Computed values

## Cu3Pt [Pmmm], (110) surface plane, 8.7 Å film
GGA-PBE results
average nearest-neighbor distance: 2.583 angstrom
film thickness measured between the outermost atomic centers: 6.534 angstrom
shortest nearest-neighbor distance: 2.547 angstrom

## wurtzite CdTe [P63mc], (11-20) surface, 9.3 Å film
GGA-PBE results
surface energy: 0.17 J/m^2

## Cd3CoSSe3 [Amm2]
GGA-PBE results
net magnetic moment μ: 0.38 μ_B/atom

## wurtzite AlAs, (10-10) surface plane, 10.4 Å film
r²SCAN results
computed band gap: 1.92 eV
experiment: bulk AlAs (F-43m): band gap = 2.16 eV (approximate)